| compound | space group | method | electron-phonon mass enhancement parameter λ |
|---|---|---|---|
| Pt7Zn | Fm-3m | linear response in r2SCAN | 0.49 |
| CaLaBi | I4/mmm, No. 139 | linear response in PBEsol | 0.23 |
| Pd4BiAs3 | Imm2 | linear response in PBEsol | 0.48 |
| TiNbCN | P4/mmm, No. 123 | linear response in PBEsol | 0.76 |
| MgRhBi | F$\bar{4}$3m, No. 216 | linear response in PBEsol | 0.52 |
| LaCuAl$_{3}$ | I4mm, No. 107 | linear response in PBEsol | 0.21 |
| Ca2GaSi3 | P3m1 | linear response in PBEsol | 0.98 |
| SrRhAs | P2$_{1}$3, No. 198 | linear response in PBEsol | 0.26 |
| Ba$_{2}$RhGe | Amm2, No. 38 | linear response in PBEsol | 0.74 |
| Ti2TcAg | P4/mmm | linear response in PBEsol | 0.54 |
| Sc3CuAl3Ge2 | P-62m | linear response in PBEsol | 0.35 |
| Tc$_{2}$OsC | P$\bar{6}$m2, No. 187 | linear response in r2SCAN | 0.40 |
| Pd$_{3}$TlInSe$_{2}$ | R$\bar{3}$m, No. 166 | linear response in PBEsol | 0.43 |
| PdH | F-43m | linear response in r2SCAN | 0.38 |
| LiBe$_{2}$P$_{2}$ | P$\bar{3}$m1, No. 164 | linear response in r2SCAN | 0.73 |
| MgAgBi | F-43m | linear response in PBEsol | 0.27 |